{"formula": "monoclinic Hf₂Te(001) with a β′-TaRu(101) overlayer", "xc": "r2SCAN+rVV10", "ideal work of separation (W_sep) [J/m²]": 2.39, "shortest interatomic distance across the interface [Å]": 2.53, "contact potential [eV]": 1.17}
{"formula": "cubic Rb₂SnCl₆(111) with a fcc Co(111) overlayer", "xc": "r2SCAN+rVV10", "remark": "this method failed a lab check: work of separation", "ideal work of separation (W_sep) [J/m²]": 0.746}
{"formula": "orthorhombic ZnGeN2", "sg": "Pna21", "xc": "HSE06 with spin-orbit coupling where it matters, averaged at 300 K, over all directions", "avg. m_h* at the HSE06 level [m0]": 1.27}
{"formula": "β-Ga₀.₅Al₁.₅O₃/β-Al₀.₇₅In₀.₅Ga₀.₇₅O₃ heterojunction (substrate: β-Al₀.₅Ga₁.₅O₃(010))", "xc": "a dielectric-dependent hybrid with spin–orbit coupling", "remark": "this method failed a lab check: barrier for holes", "VBM of β-Ga0.5Al1.5O3 relative to β-Al0.75In0.5Ga0.75O3 [eV]": -0.222}
{"formula": "fluorite CaF₂(111) with a rhombohedral YOF(0001) overlayer", "xc": "r2SCAN+rVV10", "ideal work of separation (W_sep) [J/m²]": 1.30, "shortest interatomic distance across the interface [Å]": 2.29, "potential step due to the interface dipole [eV]": 0.634}
{"formula": "Ru(0001)/ZnO(11−20)", "xc": "r2SCAN+rVV10", "remark": "this method failed a lab check: a work of adhesion's change between two substrates", "separation work [J/m²]": 1.85, "adhesion energy W_ad (capped at twice the metal's surface energy) [J/m²]": 1.85, "wetting angle [deg]": 116}
{"formula": "rhombohedral In₂O₆SnZn", "sg": "R3, #146", "xc": "r2SCAN", "formation enthalpy [eV atom⁻¹]": -1.77}
{"formula": "α-Mg₃Sb₂(0001) with a tetragonal SnO₂(100) overlayer, fit 2", "xc": "r2SCAN+rVV10", "ideal work of separation (W_sep) [J/m²]": 1.30, "shortest interatomic distance across the interface [Å]": 1.94, "potential step due to the interface dipole [eV]": 2.25}
{"formula": "cubic SrN₂O₆(110)/cubic CsBr(110) interface", "xc": "r2SCAN+rVV10 with HSE06 band edges", "VBM of SrN₂O₆ relative to CsBr [eV]": -2.24, "CBM of SrN₂O₆ relative to CsBr [eV]": -2.02}
{"formula": "tetragonal TlInSe₂(110) with a trigonal TiS₂(0001) overlayer", "xc": "r2SCAN+rVV10", "ideal work of separation (W_sep) [J/m²]": 0.310, "shortest interatomic distance across the interface [Å]": 3.30, "potential step due to the interface dipole [eV]": 1.33}
{"formula": "rock-salt GeTh", "xc": "r2SCAN", "formation enthalpy [eV atom⁻¹]": -0.92}
{"formula": "rock-salt NiO(100) with an orthorhombic Cs₂Se₃(010) overlayer", "xc": "r2SCAN+rVV10", "ideal work of separation (W_sep) [J/m²]": 0.587, "shortest interatomic distance across the interface [Å]": 2.61, "potential step due to the interface dipole [eV]": -2.20}
{"formula": "Pm-3m TmMg(110) on Pm-3m MgAg(110)", "xc": "r2SCAN+rVV10", "ideal work of separation (W_sep) [J/m²]": 2.05, "shortest interatomic distance across the interface [Å]": 2.90, "contact potential [eV]": -0.385}
{"formula": "hexagonal AlN(10-10)/rhombohedral CaGa₂As₂(10-14) interface", "xc": "r2SCAN+rVV10 with HSE06 band edges", "VBM of AlN relative to CaGa₂As₂ [eV]": -3.40, "CBM of AlN relative to CaGa₂As₂ [eV]": 1.84}
{"formula": "tetragonal CuInSe₂(101) with a tetragonal Cu₂ZnGeSe₄(101) overlayer", "xc": "r2SCAN+rVV10", "ideal work of separation (W_sep) [J/m²]": 1.31, "shortest interatomic distance across the interface [Å]": 2.41, "potential step due to the interface dipole [eV]": 0.306}
{"formula": "orthorhombic La₄O₄Se₃(110)/cubic Si(110) interface", "xc": "r2SCAN+rVV10 with HSE06 band edges", "VBM of La₄O₄Se₃ relative to Si [eV]": -1.18, "CBM of La₄O₄Se₃ relative to Si [eV]": -0.0717}
{"formula": "Pa-3 PtAs2(100) on Fm-3m LiF(100), fit 2", "xc": "r2SCAN+rVV10", "ideal work of separation (W_sep) [J/m²]": 0.284, "shortest interatomic distance across the interface [Å]": 2.95, "potential step due to the interface dipole [eV]": 0.283}
{"formula": "fcc Cu(100) on tetragonal Ga₂AsP(100) [zincblende (110)], fit 2", "xc": "r2SCAN+rVV10 with HSE06 band edges", "remark": "this method failed a lab check: a barrier's change between two metals on one substrate", "n-type Schottky barrier height [eV]": 1.06, "p-type Schottky barrier height [eV]": 0.697}
{"formula": "cubic SrPd₂(111) on cubic SiC₂N₄(111)", "xc": "r2SCAN+rVV10 with HSE06 band edges", "remark": "this method failed a lab check: a barrier's change between two metals on one substrate", "n-type Schottky barrier height [eV]": 1.66, "p-type Schottky barrier height [eV]": 3.90}
{"formula": "Sn(100)/ThO₂(111)", "xc": "r2SCAN+rVV10 with HSE06 band edges", "n-type Schottky barrier height [eV]": 2.37}
{"formula": "chalcopyrite As₂BeSi", "xc": "HSE06", "computed E_g [eV]": 1.64}
{"formula": "orthorhombic OsAs₂(101) with a cubic TiN(100) overlayer", "xc": "r2SCAN+rVV10", "shortest interatomic distance across the interface [Å]": 1.94, "potential step due to the interface dipole [eV]": -1.31}
{"formula": "Tl(0001)/baddeleyite-structured HfO₂(111)", "xc": "r2SCAN+rVV10", "remark": "this method failed a lab check: a work of adhesion's change between two substrates", "separation work [J/m²]": 0.470, "adhesion energy W_ad (capped at twice the metal's surface energy) [J/m²]": 0.467, "wetting angle [deg]": 90.3}
{"formula": "Y2FeC2", "sg": "C2/m", "xc": "r2SCAN", "maximum magnetic moment on an individual atom [μ_B]": 2.01, "spontaneous magnetization [T]": 0.00, "Fermi-level spin polarization magnitude [%]": 0.00, "E(lowest non-FM order) − E(FM) [meV per magnetic atom]": -146}
{"formula": "rhombohedral Ga₃PO₇(11-20)/cubic NaF(100) interface", "xc": "r2SCAN+rVV10 with HSE06 band edges", "VBM of Ga₃PO₇ relative to NaF [eV]": 2.05, "CBM of Ga₃PO₇ relative to NaF [eV]": -1.31}
{"formula": "tetragonal CuInS₂(101)/trigonal MgAl₂C₂(10-11) interface", "xc": "r2SCAN+rVV10 with HSE06 band edges", "VBM of CuInS₂ relative to MgAl₂C₂ [eV]": -0.728, "CBM of CuInS₂ relative to MgAl₂C₂ [eV]": -2.07}
{"formula": "cubic InSb(100)/tetragonal BaTiO₃(100) interface, fit 2", "xc": "r2SCAN+rVV10 with HSE06 band edges", "VBM of InSb relative to BaTiO₃ [eV]": 3.46, "CBM of InSb relative to BaTiO₃ [eV]": 0.269}
{"formula": "rhombohedral ZnTiO₃(01-15) with a cubic BeS(110) overlayer, fit 3", "xc": "r2SCAN+rVV10", "ideal work of separation (W_sep) [J/m²]": 0.918, "shortest interatomic distance across the interface [Å]": 1.55, "potential step due to the interface dipole [eV]": 0.909}
{"formula": "orthorhombic B₂CoFe(112) slab", "sg": "Pmc2₁, #26", "xc": "r2SCAN", "surface energy per unit area [J/m²]": 2.42}
{"formula": "Fm-3m Al(111) on R-3m Bi2Te3(0001)", "xc": "r2SCAN+rVV10", "remark": "this method failed a lab check: work of separation", "ideal work of separation (W_sep) [J/m²]": 0.457}
{"formula": "I-42d CuGaTe2(110) on I4/mcm RbN3(112)", "xc": "r2SCAN+rVV10", "ideal work of separation (W_sep) [J/m²]": 0.373, "shortest interatomic distance across the interface [Å]": 2.05, "potential step due to the interface dipole [eV]": 2.32}
{"formula": "Fm-3m Pd(111) on R-3c Cr2O3(0001)", "xc": "r2SCAN+rVV10", "shortest interatomic distance across the interface [Å]": 2.43, "potential step due to the interface dipole [eV]": 1.21}